Compound, Symmetry, Theory, Remark, Effective mass of electrons [m0]
tetragonal Na2SCl4IBr, "I4, No. 79", r2SCAN, doubtful, 0.37